Calculated properties

Formula & Case & Functional & Remark & Core-level O 1s binding-energy shift (relative to its element's mean in the defect-free film) [eV] \\
\hline
a-InGaZnO4 & O atom (neighbours In at 2.09 Å (which has 5 O), In at 2.10 Å (5 O), In at 2.14 Å (5 O); 2.63 Å from the defect) at an O vacancy (charge +2; the missing O was bonded to 2 In and 2 Zn; nearest metals Zn at 2.2 Å, In at 2.4 Å, In at 2.4 Å, Ga at 3.0 Å and Zn at 3.5 Å) & HSE06 ΔSCF on r2SCAN geometries & not checked against measurements; a learned potential made the glass; includes a lasting rearrangement of the glass; without the cell's charged background, about 0.2 eV higher per unit of positive charge & -0.02 \\